{"formula": "thermal ALD of Ru on Ru(0001) from Ru(cymene)(chd), then chd", "case": "doses: 10 Pa for 2 s then 100 Pa for 10 s, with 5 s purges, chd: 1,3-cyclohexadiene, cymene: p-cymene", "xc": "a mean-field microkinetic model on RPBE//rev-vdW-DF2 (worse than guessing on published processes)", "remark": "this model missed its lab check; the model has no sink for the precursor's carbon, so any that stays limits growth; no growth of Ru; that may be false, as this functional puts deposition too far uphill", "net Ru growth per cycle (100 °C) [atoms/nm²]": 0.00}
{"formula": "thermal ALD of RuSi on Ru/Si-terminated CsCl-type RuSi(110) from Ru(C6H6)(chd), then SiH3Cl", "case": "doses: 10 Pa for 2 s then 100 Pa for 10 s, with 5 s purges, chd: 1,3-cyclohexadiene", "xc": "a mean-field microkinetic model on RPBE//rev-vdW-DF2 (worse than guessing on published processes)", "remark": "this model missed its lab check; growth from the precursor alone may be false; the model has no sink for the precursor's carbon, so any that stays limits growth; some by-products' volatility is assumed; saturation is unsure, as dense layers rebuild the surface; no growth of RuSi; that may be false, as this functional puts deposition too far uphill", "net Ru growth per cycle (400 °C) [atoms/nm²]": 0.00, "net Si growth per cycle (400 °C) [atoms/nm²]": 0.00}